Calculated properties

Calculations on CrN4VW2 (space group P2/m, monoclinic) (1:1 superlattice) with PET-OMat-S (machine-learned potential) yield a formation enthalpy of -0.5 eV per atom.

Calculations on C2K2Pt (space group P-3m1, trigonal) with r²SCAN yield a volume per atom of 24 Å³ per atom.

With HSE06@PBE, we obtain for C2GeSn (space group P63mc, hexagonal) a theoretical E_g of 2.1 eV.

With PBEsol, we obtain for MgZnSi2N4 (space group P3m1) (2 + 2 superlattice) a volume per atom of 11 Å³ per atom.

Calculations on a 2D sheet of B2CTe (2L, θ = 180°, B atop Te) with PBEsol yield an electronic density of states near the Fermi level (within about 0.2 eV) of 0.232 states/eV per atom.

Calculations on C2TaTiVW (space group Pm, monoclinic) (1:1 superlattice) with PBEsol (remark: doubtful: it includes the strain energy of another functional's geometry) yield a formation enthalpy of -0.5 eV per atom.

With PBEsol, we obtain for YScAlN3 (space group P2/c) (2 + 2 superlattice) a crystal density of 4.960 g cm⁻³, an average nearest-neighbor distance of 2.170 Å, an a of 7.753 Å, a unit-cell edge length b of 6.338 Å, a unit-cell parameter c of 5.529 Å and a lattice angle β of the conventional cell of 90.45 °.

With PBE+D3(BJ), we obtain for a 2D sheet of BiSbTe3 (bilayer, 180° twist, Te on top of Te) (remark: doubtful) an ionization energy of 4.8 eV.

Calculations on a 2D sheet of SSeV (parallel-stacked bilayer, Se on top of S) with LDA (VWN) yield an electronic density of states near the Fermi level (within about 0.2 eV) of 0.844 states/eV per atom and a largest atomic spin magnetic moment of 0.000 μB.

With LDA, we obtain for a 2D sheet of S2V (bilayer, 180° twist, S on top of S) a magnetic moment of 0.0 Bohr magnetons per atom.

Calculations on cubic GaSb with LDA yield a volume per atom of 28 Å³ per atom.

With PBE, we obtain for Ta2Mo (space group Fmmm) an a of 3.243 Å, a unit-cell edge length b of 4.734 Å, a unit-cell parameter c of 13.59 Å, a crystal density of 14.58 g cm⁻³, an average nearest-neighbor distance of 2.739 Å and a mean nearest-neighbour (NN) distance of tantalum for a coordination number of 14 of 3.028 Å.

Calculations on Pb4GeCSn2 (space group P-4m2) (2 + 2 superlattice) with PBEsol yield a formation enthalpy of 0.7 eV per atom.

Calculations on a 2D sheet of HgPbTe2 (parallel-stacked bilayer, Te on top of Te) with r2SCAN+D3(BJ) (remark: doubtful) yield a CBM depth below vacuum of 4.7 eV.

With SevenNet-0 (machine-learned potential), we obtain for Ag2Na2SeTe (space group P4/nmm, tetragonal) (2:2 superlattice) a compression modulus of 29 GPa.

Calculations on a sheet of ZrS2 (two layers, turned 180°, S over a deeper S) with LDA yield a bilayer E_bind per unit area of 0.178 J/m².